Simulation summary

r2SCAN+SOC gives the (11-20) surface of IrF3 (R-3c) (4.9 Å film) an EA of 5.85 eV.
SCAN+rVV10 gives the point defect Cd_Ni in BaNiO3 (P6_3mc) (substituted fraction x = 1/6) (remark: doubtful: it includes the strain energy of another functional's geometry) a substitutional energy of 4.01 eV.
r²SCAN predicts that Fe substituting for Zn in InGaZnO4 (R3m) (1 in 4) has a unit-cell parameter a of 3.321 Å, a lattice constant c of 25.78 Å and a change in cell volume per atom of 0.709 %.
MACE-MPA-0+D3(BJ) (machine-learned potential) predicts that a neutral P vacancy (site 1 of 4) in Nb8As3P5 (Amm2) (32-atom cell, from the pure elements) has a formation energy of 4.06 eV.
PET-OMat-S (machine-learned potential) predicts that the (010) surface of GaAl2Sb3 (Cc) (19.5 Å film) has a γ_surf of 0.49 J/m².
MACE-MPA-0 (machine-learned potential) gives the point defect Ni_Pt[0] (4-fold site) in La2Pt3NiGa4 (P-4m2) (relative to the pure elements, supercell of 30 atoms) a formation energy of 0.97 eV.
CAM-B3LYP predicts that the point defect Cu_Mg (site 2 of 3) in Mg5Zn3O8 (R-3m) (6.67% Cu doping) (remark: doubtful: the cell's symmetry or starting geometry may have kept it from a lower structure) has a computed largest energy gap near the Fermi level of 6.639 eV and a computed energy gap between occupied and unoccupied states of 6.639 eV.
GGA-PBEsol gives Ba3Al4 (Immm) a Debye temperature Θ_D from the average sound velocity of 183.4 K.
MS-B86bl predicts that the (100) surface of BaCu2Sb2 (P4/nmm) (9.3 Å film) (remark: doubtful: it includes the strain energy of another functional's geometry) has a γ_surf of 0.59 J/m².
HSE predicts that the point defect Ge_Sn[0] (next to 2 Ge and 2 Sn) in Sn3SiGe4 (Amm2) (32-site supercell) has a mean density of states in a window of roughly ±0.4 eV centred on E_F of 0.042 states/eV per atom.
HSE gives the point defect N_i[0] in TiNbCo4 (C2/m) (36-site supercell) a mean density of states in a window of roughly ±0.4 eV centred on E_F of 0.720 states/eV per atom.
SOGGA11 gives the point defect Hf_Sc in ScAgZn2 (Fm-3m) (substituted fraction x = 1/8) a substitutional energy of 0.75 eV.
HSE predicts that a neutral Al interstitial in ScAl2 (Cmmm) (72-atom cell) has a mean density of states in a window of roughly ±0.4 eV centred on E_F of 0.320 states/eV per atom.
HSE06+D3(BJ) predicts that the point defect As_S (site 6 of 6) in Mo3ReS6Te2 (P1) (substituted fraction x = 1/12) (remark: doubtful: it includes the strain energy of another functional's geometry) has a substitutional energy of 0.71 eV.
GGA-PBEsol gives KRbSn2SO2 (C2/m) a formation enthalpy of -1.22 eV atom⁻¹.
GGA-PBEsol predicts that a (100) slab of PtPb2 (I4/mcm) (10.5 Å slab) has a mean density of states in a window of roughly ±0.2 eV centred on E_F of 0.647 states/eV per atom.
r²SCAN predicts that the point defect Pb_Ga (site 1 of 3) in GaAlAs2 (P3m1) (substituted fraction x = 1/12) has a substitutional energy of 1.96 eV.
DFT-LDA gives a (001) slab of TiSi2-type RuAl2 (11.0 Å slab) (remark: doubtful: it includes the strain energy of another functional's geometry) a γ_surf of 2.24 J/m².
r²SCAN gives CoAgAl2 (P-3m1) a formation enthalpy of -0.15 eV atom⁻¹.
HISS+SOC predicts that the (100) surface of AgCuAl2Se4 (I-42m) (8.4 Å film) has a computed E_g (direct) of 1.885 eV.
r2SCAN+SOC gives a (001) film of ScAs (~14 Å thick) a computed E_g of 0.00 eV.
MACE-MPA-0 (machine-learned potential) predicts that a neutral Al vacancy (site 5 of 5) in Al5As2Sb3 (Cm) (70-atom cell, from the pure elements) has a formation energy of 1.93 eV.
r²SCAN gives the point defect V_Sn[0] in RbSnBi (P6_3mc) (relative to the pure elements, supercell of 24 atoms) (remark: doubtful) a formation energy of 1.42 eV.
r2SCAN+D4 gives N substituting for O in SrLa2AlO (P2/m) (1 in 6) a mean density of states in a window of roughly ±0.4 eV centred on E_F of 0.461 states/eV per atom.